HSE06 on r2SCAN geometries run on Mn-doped Si (Fd-3m, 7.7×10²⁰ cm⁻³, 1.56 at.% substitutional Mn), periodic dopant array, charge state q = 0, cell fixed to the undoped r2SCAN lattice, local symmetry -43m, no SOC (remark: not checked against measurements; one dopant per cell can't show mixed charge states) finished: number of free carriers per dopant in the host's bands = 0.00